Computed values

r2SCAN+rVV10 gives monoclinic P21/c Hf0.5Zr0.5O2 with 3.12% cation-site Zn doping and 1.56% of O sites vacant for charge compensation (polar-phase (111) in-plane lattice, ε_∥ = -2%, this phase in its lowest-energy epitaxial orientation, single quasirandom Zr16Hf15ZnO63 supercell) (remark: the monoclinic phase is strongly distorted) a mean bond length around Zr of 2.123 Å.
ωB97M-V/C-PCM//B3LYP-D4 gives the aqueous cleavage of the Si-N bond of Si(OH)3-NH2 (a cluster model of silicon nitride) by HF (no further explicit waters, etchant at 1 mol/L, associative path) (remark: this method missed its lab check) a ΔG_RC relative to isolated reactants (T = 25 °C) of 5.7 kJ/mol, a first transition-state free energy referenced to the reactants at infinite separation (silicon–fluorine bond formation, 25 °C) of 19.8 kJ/mol, a ΔG_IM relative to the sum of the isolated reactants (adduct intermediate, T = 25 °C) of -71.1 kJ/mol, a free energy of the second transition state (Si–N bond breaking) relative to the isolated reactants at 25 °C of -55.9 kJ/mol and a ΔG_PC relative to isolated reactants (T = 25 °C) of -60.3 kJ/mol.